Simulation summary

A neutral Cr vacancy in MgFeCr3AlO8 (R3m) (28-atom cell, from the pure elements) was studied in DFT (PBEsol) (remark: not the ground state), where its defect formation enthalpy ΔH_f equals 3.07 eV.

Within r2SCAN+D4, the (100) surface of MgZn4Se4Te (Imm2) (8.2 Å film) is found to have an ionisation energy of 5.69 eV.

Within DFT (PBEsol), a substitutional Pt impurity at the Co site (Pt_Co) (site 1 of 2) in Ca3Co2O6 (R-3c) (sublattice concentration 1/8) is found to have a ΔE_sub of 1.74 eV.

Within DFT (PBEsol), the (100) surface plane of CeOsSi3 (I4mm) (6.2 Å thick film) is found to have a γ_surf of 1.69 J m⁻².

Within r2SCAN meta-GGA, the (100) surface plane of TaNiGa (I4mm) (11.4 Å thick film) is found to have an avg. NN distance r_NN of 2.492 Å, a distance between the top and bottom atomic planes of the slab of 9.900 Å and a separation of the closest pair of atoms of 2.401 Å.

Sc2S (P4/nmm) was studied in DFT-LDA (remark: doubtful: it includes the strain energy of another functional's geometry), where its formation enthalpy equals -1.44 eV per atom.

A substitutional Ag impurity at the Hg site (Ag_Hg) (next to 4 S) in Hg3Zn5S3Se5 (P3m1) (sublattice concentration 1/9) was studied in r2SCAN+rVV10 (remark: doubtful), where its total spin moment m_s of the cell equals 0.249 Bohr magnetons and its largest local magnetic moment (spin contribution) equals 0.039 Bohr magnetons.

A neutral Y-on-Ga antisite (Y_Ga) (next to 5 Ga) in YAuGa6 (P4/mmm) (32-atom supercell) was studied in r2SCAN meta-GGA, where its density of states within about 0.4 eV of the Fermi energy equals 0.295 states/eV per atom.

The (100) surface of MoGeSi (P4/nmm) (3.4 Å film) was studied in DFT-LDA, where its density of states within about 0.2 eV of the Fermi energy equals 0.315 states/eV per atom.

ZrPtNi3Pd (R3m) was studied in r2SCAN meta-GGA, where its atomic volume equals 13.6 Å^3/atom.

A substitutional Ag impurity at the Cu site (Ag_Cu) in Ti3Co2Cu3 (P-62m) (sublattice concentration 1/9) was studied in HSE06 hybrid DFT, where its density of states within about 0.4 eV of the Fermi energy equals 0.374 states/eV per atom.

Within HSE12+SOC, a 2D sheet of CaMgSbI (R-3m) (1-layer) is found to have an ionisation energy of 5.49 eV.

Within DFT-LDA, Rb2LiCrI6 (P-3m1) is found to have a theoretical VBM–CBM gap of 1.02 eV.

Cd3Zn3S4Te2 (P3m1) was studied in HSE06 hybrid DFT, where its theoretical width of the largest electronic gap close to E_F equals 1.352 eV and its theoretical highest occupied to lowest unoccupied eigenvalue gap equals 1.352 eV.

The (100) surface of WSi2C3 (I-4m2) (4.7 Å film) was studied in r2SCAN meta-GGA, where its CBM depth below vacuum equals 5.11 eV.

A neutral vacancy on the Te sublattice (V_Te) (site 1 of 7) in Be2Hg5Te7 (Cm) (relative to the pure elements, supercell of 42 atoms) was studied in DFT (PBEsol), where its defect formation enthalpy ΔH_f equals 1.36 eV.